Within r²SCAN on HSE06 geometries, Ge on Ga's site next to a vacancy of Ga in β-Ga2O3 in C2/m (charge -1, spin 1/2, on the Ga site with 4 O at a mean 1.84 Å and the Ga site with 4 O at a mean 1.84 Å, about Cs symmetry) (remark: this charge is never the stable one) is found to have a summed spin population Σρ(Ga) of -0.02 electrons, a summed spin population Σρ(Ge) of 0.00 electrons and a summed spin population Σρ(O) of 1.02 electrons. Within r²SCAN on HSE06 geometries, N_Ga in wurtzite GaN in P6_3mc (spin-1/2 defect with charge +1 in a roughly C_3v configuration) is found to have a summed spin population Σρ(Ga) of 0.08 electrons and a summed spin population Σρ(N) of 0.92 electrons.